{"formula": "copper zirconium chloride Cu2ZrCl6", "sg": "P-3", "xc": "r²SCAN", "calculated least direct gap [eV]": 1.81}
{"formula": "lithium barium strontium hydride Li2BaSrH6", "sg": "P4/mmm", "xc": "r²SCAN", "volume [Å³/atom]": 11.9}
{"formula": "URhPtGaSi", "sg": "P4/nmm", "xc": "r²SCAN", "largest atomic moment [μB]": 2.53, "magnetisation [T]": 0.00, "size of the spin polarisation at Fermi level [%]": 0.0, "lead of parallel spins over the best other order [meV per magnetic atom]": -20}
{"formula": "potassium aluminum telluride KAlTe2", "sg": "I-42d", "xc": "an optimally tuned hybrid (PBE-based)", "tuned share of exact exchange at short range [%]": 39.8, "spread of the Wannier function that it's tuned on [Å²]": 2.88}
{"formula": "ordered Hf0.75Ti1.25Al", "sg": "P-3m1", "xc": "r²SCAN", "density [g/cm³]": 6.91, "cohesive energy [eV/atom]": 5.08, "states at Fermi level [per eV per atom]": 0.91}
{"formula": "Mn3Cr4As2Te6", "sg": "R-3m", "xc": "r²SCAN+rVV10", "density [g/cm³]": 6.29, "energy above competing phases [meV/atom]": 100, "cohesive energy [eV/atom]": 3.49, "states at Fermi level [per eV per atom]": 0.25}
{"formula": "double perovskite Bi2FeCrO6", "xc": "r²SCAN+U", "density [g/cm³]": 8.42}
{"formula": "rubidium iron oxide Rb6Fe2O5", "sg": "Cm", "xc": "r²SCAN", "energy of formation [eV/atom]": -1.41}
{"formula": "lithium thallium selenide LiTlSe2", "sg": "I-42d", "xc": "PBE", "volume [Å³/atom]": 28.2}
{"formula": "natrochalcite-type NaCo2Mo2O10H3", "xc": "r²SCAN+U", "density [g/cm³]": 4.07, "energy above competing phases [meV/atom]": -25}
{"formula": "barium sulfide BaS3", "sg": "P-421m", "xc": "DD-r²SCANH with spin-orbit coupling", "excess of the least direct gap over the band gap by DD-r2SCANH [eV]": 0.01}
{"formula": "CdPbPo2", "sg": "P212121", "xc": "r²SCAN+rVV10", "bulk modulus [GPa]": 27}
{"formula": "KAl(CO3)2", "sg": "R-3", "xc": "r²SCAN+rVV10", "bulk modulus [GPa]": 73}
{"formula": "Cs2CrPS5", "sg": "P21", "xc": "r²SCAN+rVV10", "calculated band gap [eV]": 1.11}
{"formula": "potassium sodium platinum arsenide K5Na3Pt4As8", "sg": "Pmm2", "xc": "r²SCAN+rVV10", "density [g/cm³]": 5.50, "energy above competing phases [meV/atom]": 24, "cohesive energy [eV/atom]": 3.43}
{"formula": "EuPtTlSn", "sg": "Cmc21", "xc": "r²SCAN", "largest atomic moment [μB]": 6.83, "magnetisation [T]": 0.84, "size of the spin polarisation at Fermi level [%]": 27, "lead of parallel spins over the best other order [meV per magnetic atom]": 4}
{"formula": "copper telluride Cu2Te", "sg": "P21/c", "xc": "r²SCAN", "net moment [μB/atom]": 0.00}
{"formula": "YAg2BS4", "sg": "I-42m", "xc": "r²SCAN", "energy of formation [eV/atom]": -0.88}
{"formula": "K5As2O4(N3)3", "sg": "P1", "case": "gap: HSE06, wavelength: 589, thickness: 500", "xc": "an independent-particle absorption spectrum (r²SCAN+rVV10, shifted to HSE06's gap)", "calculated height of the onset of absorption above the band gap [eV]": 0.07, "spread of the onset of absorption between polarisations [eV]": 0.11, "absorption coefficient at 589 nm [per μm]": 0.00, "limiting solar efficiency of a film 500 nm thick [%]": 0.0, "refractive index at 589 nm": 1.78, "birefringence at 589 nm": 0.541}
{"formula": "α-Ga-type B", "xc": "PBE", "energy of formation [eV/atom]": 0.27, "experiment": "B (amorphous): formation enthalpy = 3.8 kJ/mol (298 K)"}
{"formula": "Y3Zr7Si8", "sg": "P-62m", "xc": "r²SCAN", "density [g/cm³]": 5.27, "energy above competing phases [meV/atom]": 189, "cohesive energy [eV/atom]": 5.73, "states at Fermi level [per eV per atom]": 0.71}
{"formula": "BiAsO4", "sg": "P3121", "xc": "PBE", "net moment [μB/atom]": 0.00}
{"formula": "calcium niobium nitride Ca2NbN3", "sg": "Cmc21", "xc": "PBE", "net moment [μB/atom]": 0.00}
{"formula": "cesium iron fluoride CsFeF4", "sg": "P-62m", "xc": "r²SCAN+U", "volume [Å³/atom]": 17.6}